* beta-gallium selenide in P63/mmc, no. 194, two-dimensional crystal, 4 layers: PBE+D3(BJ) E_vac − E_CBM 4.08 eV; vs experiment: GaSe (phase not stated): electron affinity 3.35 eV
* Si3C in R-3m, no. 166, neutral Si-site vacancy (V_Si) (next to 1 C), 32-atom cell: GFN1-xTB (tight binding) density of states within about 0.4 eV of the Fermi energy 0.224 states/eV per atom
* titanium disulfide in P-3m1, no. 164: PBE+D3(BJ) (remark: doubtful) density of states within about 0.2 eV of the Fermi energy 0.176 states/eV per atom
* Na2PdC2 in P-3m1, no. 164, neutral Na self-interstitial (Na_i), 30-atom cell, from the pure elements: MACE-MPA-0 (machine-learned potential) defect formation enthalpy ΔH_f 0.08 eV
* beta-silicon nitride, Sb at the Si position (Sb_Si), 1 in 12: PBE (remark: doubtful) cell spin magnetic moment 0.500 Bohr magnetons, largest atomic spin magnetic moment 0.106 Bohr magnetons
* Sb2SeTe2 in Pm, no. 6, two-dimensional crystal, 1 layer: HSE06@PBE (remark: doubtful) E_vac − E_CBM 4.20 eV
* YSc2AlO6 in R3: MACE-MPA-0+D3(BJ) (machine-learned potential) Debye temperature Θ_D from the average sound velocity 631.7 K
* PbSbAsO6 in P312, no. 149: MACE-MPA-0 (machine-learned potential) bulk modulus B 99 GPa
* CsRbBi2F8 in P2/m, no. 10: PBEsol average distance from Rb to its 6 nearest neighbors 2.793 Å, average distance from Cs to its 6 nearest neighbors 2.907 Å
* Cs2HF in R-3m, no. 166, (11-20) surface, 8.8 Å film: PET-MAD-S 1.6 (machine-learned potential) surface energy σ 0.24 J/m^2
* ScGaAl2O6 in R3, no. 146, neutral H in an interstitial position (H_i), 40-atom cell, from the pure elements: PBEsol defect formation enthalpy ΔH_f 2.83 eV
* rutile SnO2 in P42/mnm, (001) surface, 6.4 Å film: PBE+D3 surface energy σ 1.82 J/m^2